NbRuNiAl [I-4m2], at 2 GPa
functional: r2SCAN
change in volume: -0.912 %